Simulation summary

Crystal; Case; Method; Remark; Result
OH-terminated amorphous HfO₂ (6.7 OH nm⁻²); "reaction O-[C3H9Si]* + InCp → O-In* + [C3H9Si]C5H5 (InCp = (cyclopentadienyl)indium) at a full inhibitor layer of (dimethylamino)trimethylsilane (bound by SiMe3(NMe2) + H* → SiC3H9* + C2H7N; 2.5 per nm²), supercell area of 1.19 nm²"; optB88-vdW//r2SCAN+rVV10; "not checked against measurements; a higher saddle may lie on the way; from a constrained structure, not a true saddle; one patch of a glass that a learned potential made"; "TS energy relative to separated reactants 1.98 eV; activation energy from the adsorbed state 2.79 eV"
pristine (100) surface of TiN; "reaction C2H2N3* + H2 → triazole + H* at a full inhibitor layer of 1,2,4-triazole (bound by triazole → C2H2N3* + ½ H2; 5.6 per nm²), at a gas pressure of 10 Pa, in a 1.78 nm² simulation cell"; transition-state theory on optB88-vdW//r2SCAN+rVV10; "r2SCAN+rVV10 missed its lab check on layers' densities and losses; a higher saddle may lie on the way; the top comes before the co-reactant splits"; "Arrhenius parameter Ea for the rate constant from the adsorbed state at 250 °C 1.21 eV; log10 of the forward rate constant from the adsorbed state (s⁻¹) at 250 °C -0.3; log kb (base 10, backward reaction, s⁻¹) at 250 °C 11.4; log10 of the reactive sticking coefficient at 250 °C -17.0"